Calculated properties

Crystal  Symmetry  Case  Method  Calculated band-gap energy [eV]  measured
ordered Sc$_{0.75}$In$_{0.25}$N  P2$_1$/m  +0.75% uniaxial strain parallel to [100]  SCAN  1.3  -
gamma-copper(I) bromide  -  +1% biaxial strain parallel to (001)  HSE06  1.3  unstrained CuBr (zinc blende, F-43m): band gap = 2.91 eV (300 K)